Simulation summary

Task: estimate the HSE06 on r2SCAN geometries result for an O atom (bonded to 1 Ga and 3 Zn at 1.93 to 2.01 Å) in amorphous InGaZnO4 of low density (5.53 g/cm³) (defect-free, quenched sample 5) (remark: such values missed their lab check; a learned potential made the glass).
Answer: electric quadrupole coupling constant C_Q of the O-17 nucleus 2.34 MHz

Q: What does HSE06 on r2SCAN geometries give for an O atom (bonded to 1 Ga and 3 Zn; 3.81 Å from the defect) at interstitial H (charge -1; as a hydroxyl; nearest metals Zn at 2.3 Å, Zn at 2.4 Å, Ga at 2.5 Å, Zn at 2.5 Å and Zn at 2.6 Å) in amorphous GaZnO_x (Ga/Zn = 1/5) (remark: such values missed their lab check; a learned potential made the glass; it may ionize in a larger cell; metals trap two of the electrons, and in HSE06 such forms are almost never as stable as charge +1; includes a lasting rearrangement of the glass)?
A: The electric quadrupole coupling constant C_Q of the O-17 nucleus is -2.85 MHz.